clean (110) facet of Mo, reaction GaMe3 → GaMe2* + Me* (GaMe3 = trimethylgallium) at a full inhibitor layer of (dimethylamino)trimethylsilane (bound by SiMe3(NMe2) → SiC5H14N* + ½ H2; 2.0 per nm²), less one molecule per cell,, 1.54 nm² surface unit cell, gas-phase pressure of 10 Pa
functional: transition-state theory on rev-vdW-DF2//r2SCAN+rVV10
remark: not checked against measurements; from a constrained structure, not a true saddle; the true top may be higher; with estimated vibrations
log10 of the net rate per site in s⁻¹ at 150 °C, ignoring competing reactions: 4.4
log10 of the net rate per site in s⁻¹ at 250 °C, ignoring competing reactions: 4.3
log10 of the net rate per site in s⁻¹ at 350 °C, ignoring competing reactions: 4.3

reaction Rh(EtCp)(CO)2(g) + 37/4 O2(g) → Rh(s) + 7 CO2(g) + 2 CO(g) + 9/2 H2O(g)
functional: ωB97M(2) with measured sublimation enthalpies
remark: the same calculation in ωB97M-V missed its lab check
reaction enthalpy at 298 K: -38.83 eV

slab model of the orthorhombic Pca21 ZrO2 (111) surface (free-standing, 3 cation layers), polar axis: c, supercell: 1×2, negative-to-positive face transfer: 1 O²⁻ per 92 Å²
functional: PBEsol on r2SCAN+rVV10 geometries
remark: not checked against measurements
surface energy γ (mean of both faces): 1.21 J m⁻²
relative energy with the bulk monoclinic (P21/c) phase set to zero: 626.2 meV per cation
parent-crystal ΔE vs. bulk monoclinic (P21/c): 52.3 meV per cation
reaction energy per pair of charges placed on the surfaces, relative to the clean slab (negative if favourable): -0.305 eV
E_vac(P+ face) − E_vac(P− face): 0.11 eV

CsCl-type NiAl(110) surface with a 0.5 ML homoepitaxial adlayer of randomly occupied lattice sites, averaged over 2 configurations, surface cell area 93 Å²
functional: r2SCAN + Boltzmann transport
remark: this method missed its lab check on pure metals
complement of the specularity parameter, 1 - p (0 for specular scattering): 0.760
⟨Δρ·d⟩ per surface, average over current directions, thick film: 10.53 μΩ cm nm
excess resistivity × film thickness per surface, thick-film limit, for current flow along [001]: 7.84 μΩ cm nm
excess resistivity × film thickness per surface, thick-film limit, for current flow along [1-10]: 13.22 μΩ cm nm